First-principles data

According to DFT-r2SCAN, monoclinic Ca2GaSn in P2_1/m has a formation enthalpy of -0.68 eV per atom.
At the DFT-r2SCAN level, orthorhombic Ga3Ni2Sr in Cmcm shows a formation enthalpy of -0.51 eV per atom.